Calculated properties

crystal & space group & case & functional & remark & result \\
\hline
B2 MgPd & - & (110) surface plane, 9.0 Å thick & DFT-PBE & - & density of states within about 0.2 eV of the Fermi level 0.426 states/eV per atom \\
monoclinic Co$_2$Al$_5$ & C2/m & (100) surface plane, 11.1 Å thick & DFT-PBE & - & density of states within about 0.2 eV of the Fermi level 0.540 states/eV per atom \\
rutile VO2 & P42/mnm & - & DFT-PBE & - & density of states within about 0.2 eV of the Fermi level 0.502 states/eV per atom; spin polarisation near the Fermi level 99.57 %; largest spin moment on one atom 0.852 μB \\
Ta$_2$Si & - & (101)-oriented film, thickness ≈ 10 Å, Zr substituted for the outermost Si & DFT-PBEsol & - & density of states within about 0.2 eV of the Fermi level 0.703 states/eV per atom \\
B27 FeB & - & (010) surface plane, 7.4 Å thick & DFT-r2SCAN & - & density of states within about 0.2 eV of the Fermi level 0.509 states/eV per atom; spin polarisation near the Fermi level -54.83 %; largest spin moment on one atom 2.177 μB \\
orthorhombic NbV & Cmmm & - & LDA (VWN) & - & density of states within about 0.2 eV of the Fermi level 1.592 states/eV per atom; mean Fermi velocity 4.033 10⁵ m/s \\
tetragonal W$_2$GeSi$_3$ & P4mm & (110) surface plane, 6.9 Å thick & DFT-r2SCAN & doubtful & density of states within about 0.2 eV of the Fermi level 0.590 states/eV per atom \\
orthorhombic TiNiSi$_2$ & Pmn2$_1$ & (100) surface plane, 9.5 Å thick & revPBE & - & density of states within about 0.2 eV of the Fermi level 0.484 states/eV per atom \\
auricupride (AuCu$_3$) & - & (111) surface plane, 8.6 Å thick & DFT-PBEsol & doubtful & density of states within about 0.2 eV of the Fermi level 0.185 states/eV per atom \\
orthorhombic WMoN$_2$ & Pmm2 & - & RPBE & - & density of states within about 0.2 eV of the Fermi level 0.522 states/eV per atom \\
hexagonal LiZrTa & P6$_3$/mmc & (10$\bar{1}$0) surface plane, 4.1 Å thick & DFT-PBE & - & density of states within about 0.2 eV of the Fermi level 1.231 states/eV per atom \\
MoNiSi & F-43m & (110) surface, 7.8 Å film & BLYP & - & density of states within about 0.2 eV of the Fermi level 1.186 states/eV per atom; spin polarisation near the Fermi level 18.94 %; largest spin moment on one atom 0.575 μB \\